Computed values

LDA run on Mo2S3Se in P3m1 finished: volume = 18 Å³ per atom
HSE06@PBE run on monoclinic AuLiS2 in C2/c finished: calculated band gap = 1.2 eV
HSEsol run on trigonal C6Si5Sn in P3m1, -4.5% [0001] uniaxial strain finished: calculated band gap = 1.5 eV
PET-OMat-S (machine-learned potential) run on γ-SnF2 in P41212, +1.5% uniaxial strain along [001] finished: energy relative to the unstrained cell = 0.243 meV/atom, uniaxial stress, positive in tension = 0.276 GPa